Calculated properties

r²SCAN run on Bi3Zn2Ta3O14 [R-3m], (01-12) surface finished: surface energy = 0.95 J/m²
r²SCAN run on Zr3Hf6CsN12 [C2/m, monoclinic] finished: volume = 16.1 Å³ per atom
r²SCAN run on ScMnSi [Pnma] finished: shear modulus = 73 GPa, Young's modulus = 172 GPa
r²SCAN run on SiOS [C2] finished: formation energy = -1.83 eV per atom
r²SCAN run on SrTi3O7 [P21/m] finished: formation energy = -3.38 eV per atom
r2SCAN+rVV10 run on Cs2ZnBe2Te4 [Ibam] finished: volume = 31.6 Å³ per atom
r²SCAN run on HfRaSe3 [Pnma, orthorhombic] finished: formation energy = -1.88 eV per atom
r2SCAN+U run on Bi2Ba2O5 [Pnnm, orthorhombic] finished: volume = 18.2 Å³ per atom
r²SCAN run on Zr4Ge3Si5 [Amm2, orthorhombic] finished: density = 5.78 g/cm³, energy above competing phases = 23 meV/atom, cohesive energy = 5.44 eV/atom, states at Fermi level = 0.21 per eV per atom
r²SCAN run on Be4Cu3Rh [P4/mmm, tetragonal], H_i defect finished: binding energy of one added H atom = -0.90 eV, volume that one added H atom takes up = 3.8 Å³
r²SCAN run on ε-Cu15Si4, (111)-oriented surface (remark: on the Cu side of (111), next to Cu) finished: barrier to splitting adsorbed CH4 in r2SCAN = 1.20 eV, barrier to splitting gaseous CH4 in r2SCAN = 1.04 eV, energy of CH4's fragments side by side in r2SCAN = 0.81 eV, transition-state energy for splitting CH4 in r2SCAN = 1.04 eV
r²SCAN run on Zn2PI [I-42d, tetragonal], (102)-oriented surface finished: surface energy = 0.48 J/m²